Compound, Symmetry, Functional, Average volume per atom [A^3/atom]
orthorhombic CdGaY, Cmcm, DFT-r2SCAN, 22.4
monoclinic S3TeW2, C2/m, r2SCAN+D3(BJ), 19.8